Calculated properties

- nitrogen dangling bond with two Si neighbours and one Al neighbour plus an added F atom, near the interface of Si3N4 grown on the polar faces of Al0.25Ga0.75N, 1.1 Å into the amorphous Si3N4 from interface 1, the metal face, (0001), of Al0.25Ga0.75N against Si3N4: HSE06 (remark: one site in one model; the passivant doesn't stay bonded at the defect; the defect moves or rebonds away from this site; this method missed its lab check) isotropic N-14 hyperfine coupling constant of the atom with the largest spin density, charge state -1 42.5 MHz
- near-interface O_i at the Al0.25Ga0.75N(0001)/Al2O3 interface, 5.4 Å into the Al0.25Ga0.75N from interface 2, the N face, (000-1), of Al0.25Ga0.75N against Al2O3, bonded to 2 Al + 2 Ga at charge +2, bonded to 2 Al + 1 N at charge 0: HSE06 (remark: one site in one model; the defect moves or rebonds away from this site; this method missed its lab check) isotropic N-14 hyperfine coupling constant of the atom with the largest spin density, charge state +1 23.0 MHz